isotropic Eliashberg theory in PBEsol run on Ba2RhH4 (I4/mmm) finished: superconducting transition temperature from isotropic Eliashberg theory = 0.0 K